Computed values

crystal  system  functional  remark  distance from Ir to its nearest atom [Å]
an extra Ir atom in amorphous SiOCN with 11% H  charge +1, mean over cells' lowest sites  r²SCAN  this method missed its lab check; the glass is a bond-switching model  1.64